DFT results

* step AlI* → Al* + I* on the Al/Rh-terminated RhAl(110) surface with a P precoverage of 7.9 nm⁻², supercell area of 1.01 nm²: rev-vdW-DF2 (remark: the layer has a lower arrangement that the search missed; the surface itself rearranges; counts from the reactant's rearranged layer; the search may have missed a lower arrangement of the layer) breaking Al-I bond distance at the TS 4.03 Å, magnitude of the TS imaginary frequency with the slab atoms held fixed 33 cm-1, net charge on the adsorbate at the saddle point (Bader partitioning) 1.36 e, ZPVE correction to the forward barrier height -0.01 eV
* decomposition of AlI3* to AlI2* + I* over Al/Co-terminated CoAl(110) in the presence of coadsorbed CO (6.6 nm⁻²), supercell area of 0.91 nm²: rev-vdW-DF2 (remark: the saddle has no imaginary mode on a rigid slab; the layer rearranges into a higher form than its reference, and a lower one may exist) breaking Al-I bond distance at the TS 3.38 Å, net charge on the adsorbate at the saddle point (Bader partitioning) 0.46 e, ZPVE correction to the forward barrier height -0.01 eV